Computed values

Within PBEsol, the I adatom on the (111) surface of Cu (space group Fm-3m) (stepped (557) surface, unreconstructed, close-packed {100}-faceted steps, 12.4 Å terraces, I adsorbed every 7.6 Å along the step, coordinated to 2 Cu at its edge, 2 at its base and 1 in the terrace) is found to have a height relative to the unrelaxed step edge of 0.44 Å, an in-plane offset Δx from the unrelaxed step edge in the step-down direction of 2.15 Å and a shortest I-Cu interatomic distance of 2.63 Å.
Within PBEsol, the solute Mo on the (111) surface of Ir (space group Fm-3m) (unreconstructed, with the B step (close-packed, with a triangular microfacet), on the vicinal (332) surface with terraces 12.5 Å wide, one Mo per 8.1 Å of step, with Mo attached to the step as an adatom) is found to have a height relative to the unrelaxed step edge of -0.15 Å, an in-plane offset Δx from the unrelaxed step edge in the step-down direction of 2.13 Å and a shortest Mo-Ir interatomic distance of 2.49 Å.
Within PBEsol, the O adatom on the (111) surface of Co (space group Fm-3m) (O in an hcp site at the close-packed B-type step (triangular microfacet) of unreconstructed vicinal (332), coordinated to 1 step-edge Co and 2 terrace Co, terrace width 11.3 Å, one O per 7.3 Å of step) is found to have a height relative to the unrelaxed step edge of 1.10 Å, an in-plane offset Δx from the unrelaxed step edge in the step-down direction of -1.34 Å and a shortest O-Co interatomic distance of 1.82 Å.
A foreign Co atom on the (0001) crystal face of Ru (space group P6_3/mmc) (unreconstructed stepped (01-19) surface, terraces averaging 10.5 Å in width between alternating A- and B-type steps, substitutional Co on an edge Ru site of the A-type step (close-packed, square microfacet), 1 Co per 8.1 Å of step length) was studied in PBEsol, where its height relative to the unrelaxed step edge equals -0.19 Å, its in-plane offset Δx from the unrelaxed step edge in the step-down direction equals -0.19 Å and its shortest Co-Ru interatomic distance equals 2.44 Å.
Within PBEsol, the Cl adatom on the (110) surface of AlRu (space group Pm-3m) (unreconstructed vicinal (5 4 -1) surface, steps along [1-11], 10.9 Å terraces, one Cl per 10.3 Å of step, Cl at the step bonded to 1 step-edge Al, 1 step-edge Ru and 1 terrace Ru) is found to have a height relative to the unrelaxed step edge of 1.80 Å, an in-plane offset Δx from the unrelaxed step edge in the step-down direction of -0.53 Å and a shortest Cl-Al interatomic distance of 2.33 Å.